{"formula": "HgCdTeSe", "sg": "R3m", "xc": "DFT (r2SCAN)", "EPC constant λ at a p-type doping level of 0.05 holes/atom (r2SCAN)": 0.222, "logarithmic average phonon frequency ω_log at 0.05 holes per atom in r2SCAN [meV]": 4.6, "anisotropic T_c at a doping of 0.05 holes per atom (r2SCAN) [K]": 0.0, "r2SCAN superconducting transition temperature at a doping of 0.05 holes per atom [K]": 0.0}
{"formula": "Cd3ZnTe4 (cadmium zinc telluride)", "sg": "I-42m, tetragonal", "xc": "DFT (r2SCAN)", "EPC constant λ at a p-type doping level of 0.05 holes/atom (r2SCAN)": 0.175, "logarithmic average phonon frequency ω_log at 0.05 holes per atom in r2SCAN [meV]": 6.8, "anisotropic T_c at a doping of 0.05 holes per atom (r2SCAN) [K]": 0.0, "r2SCAN superconducting transition temperature at a doping of 0.05 holes per atom [K]": 0.0}
{"formula": "BN", "sg": "F-43m, cubic", "xc": "DFT (r2SCAN)", "EPC constant λ at a p-type doping level of 0.05 holes/atom (r2SCAN)": 0.412, "logarithmic average phonon frequency ω_log at 0.05 holes per atom in r2SCAN [meV]": 99.6, "anisotropic T_c at a doping of 0.05 holes per atom (r2SCAN) [K]": 5.2, "r2SCAN superconducting transition temperature at a doping of 0.05 holes per atom [K]": 5.3}
{"formula": "HgCuAgGeS4", "sg": "I-4, tetragonal", "xc": "DFT (r2SCAN)", "EPC constant λ at a p-type doping level of 0.05 holes/atom (r2SCAN)": 0.178, "logarithmic average phonon frequency ω_log at 0.05 holes per atom in r2SCAN [meV]": 10.2, "anisotropic T_c at a doping of 0.05 holes per atom (r2SCAN) [K]": 0.0, "r2SCAN superconducting transition temperature at a doping of 0.05 holes per atom [K]": 0.0}
{"formula": "AgCd2InSe4 (silver cadmium indium selenide)", "sg": "I-42m, tetragonal", "xc": "DFT (r2SCAN)", "EPC constant λ at a p-type doping level of 0.05 holes/atom (r2SCAN)": 0.189, "logarithmic average phonon frequency ω_log at 0.05 holes per atom in r2SCAN [meV]": 6.0, "anisotropic T_c at a doping of 0.05 holes per atom (r2SCAN) [K]": 0.0, "r2SCAN superconducting transition temperature at a doping of 0.05 holes per atom [K]": 0.0}
{"formula": "In2GeTe", "sg": "I-42d, tetragonal", "xc": "DFT (r2SCAN)", "EPC constant λ at a p-type doping level of 0.05 holes/atom (r2SCAN)": 0.315, "logarithmic average phonon frequency ω_log at 0.05 holes per atom in r2SCAN [meV]": 9.1, "anisotropic T_c at a doping of 0.05 holes per atom (r2SCAN) [K]": 0.0, "r2SCAN superconducting transition temperature at a doping of 0.05 holes per atom [K]": 0.0}
{"formula": "Cu2ZnSiSe4", "sg": "Pmn21", "xc": "DFT (r2SCAN)", "EPC constant λ at a p-type doping level of 0.05 holes/atom (r2SCAN)": 0.13, "logarithmic average phonon frequency ω_log at 0.05 holes per atom in r2SCAN [meV]": 13.1, "anisotropic T_c at a doping of 0.05 holes per atom (r2SCAN) [K]": 0.0, "r2SCAN superconducting transition temperature at a doping of 0.05 holes per atom [K]": 0.0}